Calculated properties

According to PBE, GeSi$_2$ [C2/m] (-1.5% [100] uniaxial strain) (remark: doubtful) has a CBM effective mass of 0.29 mₑ. According to revTPSS, AsSbSr$_3$ [Pm$\bar{3}$m] (at a pressure of 2 GPa) has a mean atomic volume of 37 A^3/atom. According to GFN1-xTB (tight binding), zincblende AlP has a mean atomic volume of 21 A^3/atom. According to PET-MAD-S 1.6 (machine-learned potential), Ge$_3$N$_8$Si$_3$ [Imm2] (+3% biaxial strain parallel to (001)) has a mean atomic volume of 9 A^3/atom. At the PBE level, YScAlN3 [Imm2] shows a computed band-gap energy of 0.6 eV. At the r²SCAN level, AgNiAsBr [R3m] (at 3 GPa) shows a computed band-gap energy of 0.0 eV. According to r²SCAN, GaIn$_2$O$_6$Sc [R3] (-2% biaxial strain parallel to (0001)) has a CBM effective mass of 0.30 mₑ. At the r²SCAN level, BaPd$_2$Sb$_2$ [P4/mmm] shows a computed band-gap energy of 0.0 eV. According to PET-OMat-S (machine-learned potential), Ga4AsSb3 [P-43m] has a B$_0$ of 47 GPa. According to PBE, FeMn2Sn [Fm-3m] has a mean atomic volume of 15 A^3/atom. At the r²SCAN level, CN$_4$Ti$_3$V$_2$ [R3m] shows a N(E) within ~0.2 eV of E$_F$ of 0.476 states/eV per atom. According to PBEsol, Cr$_3$KO$_8$ [C2/m] (+1% [001] uniaxial strain) has a longest center-to-vertex distance in the Cr coordination polyhedron of 1.921 Å and an average lateral strain of -0.114 %.